DFT results

compound, space group, system, method, lattice constant a [Å], lattice constant c [Å], mean distance from the doped site to its 4 nearest neighbours [Å], change in volume per atom [%]
Sc2MgSe4, I41/amd, "Cu(Mg) defect, 1 in 4", DFT-PBEsol, 7.759, 11.10, 2.415, -2.235